Calculated properties

PBEsol run on Co4Ni3 (space group P63/m), (0001) surface, 7.9 Å film finished: density of states within about 0.2 eV of the Fermi level = 1.228 states/eV per atom, spin polarisation near the Fermi level = -75.69 %, largest spin moment on one atom = 1.800 μB
r2SCAN run on FePdAl2 (space group P4/mmm) finished: density of states within about 0.2 eV of the Fermi level = 0.227 states/eV per atom, mean Fermi velocity = 5.915 10⁵ m/s
HSE06 run on TiTaNbRh (space group P4mm), (110) surface, 9.0 Å thick finished: density of states within about 0.2 eV of the Fermi level = 0.623 states/eV per atom
HSE06 run on Ir₃InAl₂ (space group P4/mmm) finished: density of states within about 0.2 eV of the Fermi level = 0.229 states/eV per atom
HISS run on TaMoS3Se (space group Cm), sheet, 2 layers finished: density of states within about 0.2 eV of the Fermi level = 0.299 states/eV per atom
r2SCAN+rVV10 run on TiNbGe₂Si₂ (space group C2) finished: density of states within about 0.2 eV of the Fermi level = 0.274 states/eV per atom
PBEsol run on TiCo₂Al₂ (space group R3m), (112̄0) surface, 6.9 Å thick (remark: doubtful: the cells may differ in a second way, such as a distortion that only some of them made, so their differences needn't come from the stated change) finished: density of states within about 0.2 eV of the Fermi level = 1.005 states/eV per atom, spin polarisation near the Fermi level = -17.99 %, largest spin moment on one atom = 1.158 μB
SG4 run on In2GeSTe2 (space group I4mm), (110) surface, 5.9 Å film (remark: doubtful) finished: density of states within about 0.2 eV of the Fermi level = 0.384 states/eV per atom
PBEsol run on Zr₂Ru₃PdSi₃ (space group Amm2), (010) surface, 21.7 Å thick finished: density of states within about 0.2 eV of the Fermi level = 0.578 states/eV per atom
PBEsol+D3 run on MgLaAgSi₂ (space group I4̄m2) finished: density of states within about 0.2 eV of the Fermi level = 0.482 states/eV per atom
r2SCAN run on TaRu₃Al₂ (space group P4/mmm), (110) surface, 8.7 Å thick (remark: doubtful) finished: density of states within about 0.2 eV of the Fermi level = 0.674 states/eV per atom
PBEsol run on Sc₇Co₂Se₂ (space group Imm2), (010) surface, 6.9 Å thick finished: density of states within about 0.2 eV of the Fermi level = 1.220 states/eV per atom
BLYP run on CaRuCoSi₂ (space group I4̄m2), (100) surface, 12.0 Å thick finished: density of states within about 0.2 eV of the Fermi level = 0.597 states/eV per atom
LDA run on TaIrSi (space group Pnma), (110) surface, 6.5 Å film finished: density of states within about 0.2 eV of the Fermi level = 0.648 states/eV per atom
GAM run on Hf3NbCN2 (space group Imm2), (010) surface, 4.5 Å film finished: density of states within about 0.2 eV of the Fermi level = 0.466 states/eV per atom
PBEsol run on PdAg5Sn2 (space group P3m1), (11-20) surface, 6.1 Å film finished: density of states within about 0.2 eV of the Fermi level = 0.323 states/eV per atom
PBEsol run on Ti₅Pd (space group P4/mmm), (110) surface, 4.1 Å thick finished: density of states within about 0.2 eV of the Fermi level = 1.250 states/eV per atom
r2SCAN run on LaAgPb, (11-20) film, ~7 Å thick, outermost Ag replaced by Mg finished: density of states within about 0.2 eV of the Fermi level = 0.621 states/eV per atom
optB88-vdW run on SrAuAg (space group Pnma), (110) surface, 4.0 Å thick finished: density of states within about 0.2 eV of the Fermi level = 0.236 states/eV per atom
PBEsol run on V2Fe (space group P-3m1), (11-20) surface, 8.1 Å film finished: density of states within about 0.2 eV of the Fermi level = 1.103 states/eV per atom
r2SCAN+rVV10 run on Co₂ZnSi (space group Fm3̄m), (110) surface, 7.9 Å thick finished: density of states within about 0.2 eV of the Fermi level = 0.681 states/eV per atom
PBEsol run on V8W (space group I4/mmm), (101) surface, 8.5 Å film finished: density of states within about 0.2 eV of the Fermi level = 1.403 states/eV per atom
WC run on Zr3Rh2AuAl3 (space group P-62m) finished: density of states within about 0.2 eV of the Fermi level = 0.380 states/eV per atom
HSE06 run on NiO2F (space group C2221) (remark: doubtful: a missing or small moment may come from starting with too little spin, or none) finished: density of states within about 0.2 eV of the Fermi level = 0.328 states/eV per atom
LDA run on Y₃AgCu₂ (space group P4/mmm) finished: density of states within about 0.2 eV of the Fermi level = 0.587 states/eV per atom
r2SCAN run on CaPtAl₂ (space group R3m), (112̄0) surface, 8.6 Å thick finished: density of states within about 0.2 eV of the Fermi level = 0.433 states/eV per atom
vdW-DF-cx run on nickel monosilicide, (001) film, ~8 Å thick, outermost Ni replaced by Co finished: density of states within about 0.2 eV of the Fermi level = 0.424 states/eV per atom
PBEsol run on Ta₃In, (110) film, ~7 Å thick, outermost In replaced by Pb finished: density of states within about 0.2 eV of the Fermi level = 0.871 states/eV per atom
PBEsol run on SrIrNiZn (space group R3m), (112̄0) surface, 8.4 Å thick finished: density of states within about 0.2 eV of the Fermi level = 0.791 states/eV per atom
vdW-DF-cx run on NaCl-type indium(II) selenide, (001) surface, 11.6 Å thick finished: density of states within about 0.2 eV of the Fermi level = 0.419 states/eV per atom
HISS+SOC run on TaRh₂Ga (space group P4/mmm) finished: density of states within about 0.2 eV of the Fermi level = 0.360 states/eV per atom, mean Fermi velocity = 7.651 10⁵ m/s
HSE06 run on PdAl₂, (110) film, ~15 Å thick, outermost Al replaced by Si finished: density of states within about 0.2 eV of the Fermi level = 0.380 states/eV per atom